DFT results

Task: estimate the PBEsol result for Si: silicon with 2 O and 1 H added, in charge state −1, structure 1cad30.
Answer: energy from the start -0.06 eV